First-principles data

amorphous In-Zn mixed oxide with a molar In-to-Zn ratio of 5:1, O atom (neighbours In at 2.11 Å (which has 5 O), In at 2.16 Å (6 O), In at 2.31 Å (6 O), In at 2.36 Å (6 O)), defect-free, quenched sample 3, 1 eV broadening, energy scale calibrated to ZnO's measured peak / LAK with a full core hole on r2SCAN geometries (remark: not checked against measurements; a learned potential made the glass) / peak absorption cross section at the oxygen K edge (1st peak out of 3) 0.95 Mb / maximum cross-section σ_max of O K-edge absorption peak 2 of 3 0.76 Mb / oxygen K-edge X-ray absorption cross section at peak 3 of 3 0.33 Mb
monoclinic ZrO2 (space group P21/c), Ba on Zr's site, net spin 1 μB at charge -1 and 0 μB at charge -2 / DD-r2SCAN (remark: one charge is never the lowest (negative U); the host also self-traps holes; from an extrapolated curve; such barriers missed their lab check, and real ones can be far lower) / classical activation energy for hole capture at charge -2, from the CC diagram 0.11 eV